{"formula": "Zr3GeO8", "sg": "Cmmm", "xc": "GGA-PBE", "frequency of the lowest Γ-point optical mode (negative values denote imaginary frequencies) [cm^-1]": 70.43, "one-third of the trace of the high-frequency dielectric tensor": 5.058, "zero-frequency electronic refractive index (directional average)": 2.249}
{"formula": "Ce3In", "sg": "Pm-3m, cubic", "case": "+0.75% (110) biaxial strain", "xc": "GGA-PBEsol", "calculated band gap E_g [eV]": 0.0, "experimental value": "unstrained Ce3In (Cu3Au type, Pm-3m): band gap = 0 eV (a metal, no gap)"}
{"formula": "LuRu3C", "sg": "Pm-3m, cubic", "case": "-2.4% (110) biaxial strain", "xc": "r²SCAN", "density of states within about 0.2 eV of the Fermi energy [states/eV per atom]": 0.563, "energy relative to the unstrained structure [meV/atom]": 25.12, "mean in-plane stress σ_∥ (positive = tensile) [GPa]": -12.44}
{"formula": "IrNiSi", "sg": "P6_3/mmc, hexagonal", "xc": "PET-OMat-S (machine-learned potential)", "formation enthalpy [eV/atom]": -0.4}
{"formula": "ordered K0.5Li0.5TaO3", "sg": "R3, rhombohedral", "xc": "GGA-PBE", "CBM effective mass [m₀]": 0.64}
{"formula": "TiSi2GeO8", "sg": "P-1", "case": "at 16 GPa", "xc": "GLLB-SC", "calculated lowest direct bandgap [eV]": 3.971}
{"formula": "hcp Cd", "sg": "P63/mmc", "case": "+2.25% uniaxial strain along [11-20], other dimensions held", "xc": "GGA-PBEsol", "remark": "without LO-TO splitting", "maximum zone-center phonon frequency (no LO-TO splitting) [cm^-1]": 115}
{"formula": "ordered Ge0.25Si0.75", "sg": "P-4m2, tetragonal", "case": "-1.5% (001) biaxial strain", "xc": "Tersoff (force field)", "cell volume per atom [Å³/atom]": 20}
{"formula": "PdNi3GeSi", "sg": "Pmma", "xc": "GGA-PBE", "d_max from Pd to its first coordination shell [Å]": 2.815}
{"formula": "ordered Sn0.75Ge0.25O", "sg": "C2/m, monoclinic", "case": "under an applied pressure of 3 GPa", "xc": "GLLB-SC", "CBM effective mass [m₀]": 0.35}
{"formula": "In2ScGaO6", "sg": "R3, rhombohedral", "case": "-0.8% uniaxial deformation along [11-20]", "xc": "GGA-PBE", "cell volume per atom [Å³/atom]": 12}
{"formula": "Ti3AlN", "sg": "Pm-3m", "xc": "GGA-PBEsol", "ρ [g/cc]": 4.496, "average nearest-neighbor distance [Å]": 2.212, "a-axis lattice constant [Å]": 4.085, "mean distance between the aluminum site and the 12 closest atoms [Å]": 2.889, "experimental value": "a = 4.11 Å (cubic antiperovskite)"}
{"formula": "ordered Ta0.5Nb0.5SiC2", "sg": "P3m1, trigonal", "case": "ordered, space group P3m1, 20% unlike pairs", "xc": "r²SCAN", "density of states within about 0.4 eV of the Fermi energy [states/eV per atom]": 0.257}
{"formula": "α-tin", "sg": "Fd-3m, cubic", "xc": "GGA-PBEsol", "ρ [g/cc]": 5.660, "average nearest-neighbor distance [Å]": 2.828, "a-axis lattice constant [Å]": 6.531, "mean distance between the tin site and the 4 closest atoms [Å]": 2.828, "experimental value": "density = 5.75 g/cm³ (grey, diamond, 298 K), a = 6.46 Å (gray tin, diamond, 298 K)"}
{"formula": "KNbSe3", "sg": "R3m, rhombohedral", "xc": "LDA", "cell volume per atom [Å³/atom]": 26}
{"formula": "Hg2Bi", "sg": "Fd-3m, cubic", "xc": "GGA-PBE", "formation enthalpy [eV/atom]": 0.2}
{"formula": "Bi3Sb3SeS2Te6", "case": "2D form, -1.6% in-plane biaxial strain", "xc": "PBE+D3(BJ)", "remark": "doubtful", "VBM depth below vacuum [eV]": 4.9}
{"formula": "CuCo2", "sg": "C2/m, monoclinic", "xc": "GGA-PBEsol", "net spin moment [μB per atom]": 1.0}
{"formula": "Ba2NaRuO6", "sg": "Fm-3m, cubic", "xc": "GGA-PBE", "net spin moment [μB per atom]": 0.1}
{"formula": "Ga6Se2Te7", "sg": "C2/m", "xc": "r2SCAN+D3(BJ)", "ρ [g/cc]": 6.396, "average nearest-neighbor distance [Å]": 2.634, "a-axis lattice constant [Å]": 6.884, "b lattice parameter [Å]": 11.91, "lattice constant c [Å]": 9.601, "conventional unit cell angle β [degrees]": 104.3}
{"formula": "ThRh2Si2", "sg": "I4/mmm, tetragonal", "case": "+2.4% (100) biaxial strain", "xc": "GGA-PBEsol", "calculated band gap E_g [eV]": 0.0}
{"formula": "SnSi6Ge7", "sg": "R3, rhombohedral", "xc": "GFN1-xTB (tight binding)", "harmonic mean of the directional hole effective masses [m₀]": 0.180, "Hill shear modulus [GPa]": 37.15, "Young's modulus (Voigt–Reuss–Hill average) [GPa]": 95.89, "elastic stiffness constant C11 [GPa]": 130.8, "elastic stiffness constant C12 [GPa]": 51.98}
{"formula": "sodium silicide", "sg": "C2/c, monoclinic", "case": "+1.6% (001) biaxial strain", "xc": "GGA-PBEsol", "harmonic mean of the directional hole effective masses [m₀]": 0.711, "energy relative to the unstrained structure [meV/atom]": 0.336, "mean in-plane stress σ_∥ (positive = tensile) [GPa]": 0.358}
{"formula": "Pb13Si3", "sg": "P3m1, trigonal", "xc": "GGA-PBEsol", "formation enthalpy [eV/atom]": 0.4}
{"formula": "CoAuIn4", "sg": "R-3m, rhombohedral", "case": "+1.2% (10-10) biaxial strain", "xc": "GGA-PBE", "density of states within about 0.2 eV of the Fermi energy [states/eV per atom]": 0.613, "energy relative to the unstrained structure [meV/atom]": 2.064, "mean in-plane stress σ_∥ (positive = tensile) [GPa]": 1.242}
{"formula": "LiZr2S4", "sg": "C2/m, monoclinic", "xc": "MS2", "density of states within about 0.2 eV of the Fermi energy [states/eV per atom]": 0.342}
{"formula": "titanium nitride", "xc": "PET-MAD-S 1.6 (machine-learned potential)", "polycrystalline longitudinal sound velocity [km/s]": 9.215, "transverse sound velocity v_t of the polycrystalline aggregate [km/s]": 5.343, "θ_D from elastic constants [K]": 832.4, "experimental value": "longitudinal speed of sound = 9.4 km/s (Brillouin scattering), transverse speed of sound = 5.72 km/s (Brillouin scattering), Debye temperature = 636 K (B1, calorimetric, computed per mole of metal atoms only, low-temperature specific heat)"}
{"formula": "rock-salt NbC", "sg": "Fm-3m", "xc": "GGA-PBE", "K_0 [GPa]": 303, "experimental value": "bulk modulus = 307 GPa (initial value from lattice parameter compression, shock-based marker pressure scale, high-pressure X-ray diffraction)"}
{"formula": "ordered GaSe0.75S0.25", "case": "2D form, +0.5% in-plane biaxial strain", "xc": "GGA-PBEsol", "average nearest-neighbor distance [Å]": 2.412, "z_max − z_min of the atomic positions [Å]": 4.847, "shortest S–X distance (X in the first shell) [Å]": 2.367, "d_max from S to its first coordination shell [Å]": 2.367}
{"formula": "Li4InVO6", "sg": "Cm, monoclinic", "case": "-0.5% (001) biaxial strain", "xc": "GGA-PBE", "cell volume per atom [Å³/atom]": 12}
{"formula": "ordered Ge0.5Sn0.5O2", "sg": "Cmmm, orthorhombic", "xc": "r²SCAN", "harmonic mean of the directional hole effective masses [m₀]": 1.373, "Hill shear modulus [GPa]": 118.0, "Young's modulus (Voigt–Reuss–Hill average) [GPa]": 302.2, "isotropic Poisson ratio (VRH)": 0.281, "polycrystalline longitudinal sound velocity [km/s]": 7.645}
{"formula": "Mg2CuGe", "sg": "F-43m, cubic", "xc": "GGA-PBE", "density of states within about 0.2 eV of the Fermi energy [states/eV per atom]": 0.438, "mean Fermi velocity ⟨v_F⟩ [10⁵ m/s]": 9.135}